DFT results

Calculations on AlGa₃N₂Sb₂ [P3m1] with HSE06 yield a calculated band gap of 0.00 eV.